DFT-PBEsol predicts that YC6 (space group Pm-3m) (remark: without LO-TO splitting) has a highest zone-center phonon frequency of 1567 cm⁻¹.

PET-OMAD-S (machine-learned potential) predicts that vanadium zirconium titanium nitride (VZrTiN3) (space group I4mm) (remark: without LO-TO splitting) has a highest zone-center phonon frequency of 652 cm⁻¹.